DFT results

compound; symmetry; case; method; remark; result
PtIn4(101) slab; P4/nbm; film thickness 6.4 Å; DFT-PBEsol; doubtful; density of states within about 0.2 eV of the Fermi level 0.509 states/eV per atom
Ta; P63/mmc; (0001) surface, 13.7 Å film; DFT-HSE06; -; density of states within about 0.2 eV of the Fermi level 0.615 states/eV per atom
ScZr4In(010) slab; Cmmm; film thickness 7.1 Å; DFT (LDA); -; density of states within about 0.2 eV of the Fermi level 1.862 states/eV per atom
VMoAs4; Cm; -; DFT-PBEsol; -; "density of states within about 0.2 eV of the Fermi level 0.542 states/eV per atom; shear modulus (Hill average) 93.38 GPa; Young's modulus (Hill average) 230.5 GPa; Poisson's ratio (Hill average) 0.234; longitudinal speed of sound in a polycrystal 5.918 km/s; transverse speed of sound in a polycrystal 3.486 km/s"
Hf2CoSn(010) slab; P21/m; film thickness 7.2 Å; HSEsol+SOC; -; density of states within about 0.2 eV of the Fermi level 0.447 states/eV per atom
PtNi3; R-3m; (10-10) surface, 6.8 Å film; r2SCAN+rVV10; -; "density of states within about 0.2 eV of the Fermi level 0.853 states/eV per atom; spin polarisation near the Fermi level -60.06 %; largest spin moment on one atom 1.067 μB"
La4Cu2O; I4/mmm; -; DFT-r2SCAN; -; density of states within about 0.2 eV of the Fermi level 0.826 states/eV per atom
TiPtAu(110) slab; I4mm; film thickness 11.8 Å; rVV10; -; density of states within about 0.2 eV of the Fermi level 0.578 states/eV per atom
LuPb2; I4/mmm; -; DFT (LDA); -; "density of states within about 0.2 eV of the Fermi level 0.927 states/eV per atom; mean Fermi velocity 5.999 10⁵ m/s"
TaWMoSi6; I4mm; (110) surface, 9.1 Å film; MS-B86bl; doubtful; density of states within about 0.2 eV of the Fermi level 0.484 states/eV per atom
IrPt3(100) slab; P4/nmm; film thickness 5.5 Å; DFT-HSE06; doubtful; density of states within about 0.2 eV of the Fermi level 0.942 states/eV per atom
MgY2S3; I4/mmm; (001) surface, 8.2 Å film; vdW-DF3-opt2; -; density of states within about 0.2 eV of the Fermi level 0.556 states/eV per atom
Rh5AgIn4(101) slab; P4/mmm; film thickness 9.4 Å; DFT-HSE06; -; density of states within about 0.2 eV of the Fermi level 0.329 states/eV per atom
MgHfZrPd(110) slab; P4mm; film thickness 9.2 Å; HISS; -; density of states within about 0.2 eV of the Fermi level 0.595 states/eV per atom
FeCo5Pd2; P3m1; -; HSE12; doubtful: the cells may be in different spin or electronic states, so their differences needn't come from the stated change; "density of states within about 0.2 eV of the Fermi level 0.282 states/eV per atom; spin polarisation near the Fermi level -34.40 %; largest spin moment on one atom 3.378 μB"
V4Mo5(110) slab; C2/m; film thickness 3.7 Å; DFT-r2SCAN; -; density of states within about 0.2 eV of the Fermi level 1.142 states/eV per atom
HfZrZn4(100) slab; Immm; film thickness 4.3 Å; DFT-r2SCAN; -; density of states within about 0.2 eV of the Fermi level 1.228 states/eV per atom
La3AuAg3(100) slab; Imm2; film thickness 9.3 Å; DFT-r2SCAN; -; density of states within about 0.2 eV of the Fermi level 0.786 states/eV per atom
Bi3AsSe2; C2/c; (010) surface, 13.8 Å film; DFT-r2SCAN; -; density of states within about 0.2 eV of the Fermi level 0.427 states/eV per atom
Mg3Zn2Sn(110) slab; P4/mmm; film thickness 11.7 Å; DFT-PBEsol; -; density of states within about 0.2 eV of the Fermi level 0.384 states/eV per atom
SrPtGa3; Cmcm; (100) surface, 9.4 Å film; DFT-PBEsol; doubtful; density of states within about 0.2 eV of the Fermi level 0.403 states/eV per atom
Ga3NAsSb; Imm2; -; DFT (LDA); -; density of states within about 0.2 eV of the Fermi level 0.192 states/eV per atom
LaNi2SbN(100) slab; Cmcm; film thickness 3.8 Å; BLYP; -; density of states within about 0.2 eV of the Fermi level 0.573 states/eV per atom
Ca3PdIn3Sn2; P-62m; (10-10) surface, 13.1 Å film; BEEF-vdW; doubtful; density of states within about 0.2 eV of the Fermi level 0.521 states/eV per atom
TaCuZn2; P4mm; -; vdW-DF-cx; -; "density of states within about 0.2 eV of the Fermi level 0.395 states/eV per atom; mean Fermi velocity 6.474 10⁵ m/s"
fluorite-type PtSn2(110) slab; Fm-3m; film thickness 9.1 Å; DFT-HSE06; -; density of states within about 0.2 eV of the Fermi level 0.255 states/eV per atom
La6RhCo2; P-31m; (10-10) surface, 12.1 Å film; DFT-HSE06; -; density of states within about 0.2 eV of the Fermi level 0.870 states/eV per atom
Ru2Co3Ni2; R3m; (11-20) surface, 3.8 Å film; DFT-r2SCAN; -; "density of states within about 0.2 eV of the Fermi level 1.057 states/eV per atom; spin polarisation near the Fermi level -41.87 %; largest spin moment on one atom 2.167 μB"
Mg2Sn5(100) slab; P4/mbm; film thickness 10.4 Å; DFT-r2SCAN; doubtful; density of states within about 0.2 eV of the Fermi level 0.424 states/eV per atom
Y2CuGa; -; thin film exposing the (110) face, about 7 Å thick, with gold in place of the outermost gallium; DFT-r2SCAN; -; density of states within about 0.2 eV of the Fermi level 0.758 states/eV per atom
BaMg3; P63/mmc; -; r2SCAN+rVV10; -; density of states within about 0.2 eV of the Fermi level 0.900 states/eV per atom
Pt3Pd2(110) slab; I4/mmm; film thickness 3.9 Å; DFT-PBEsol; -; density of states within about 0.2 eV of the Fermi level 1.812 states/eV per atom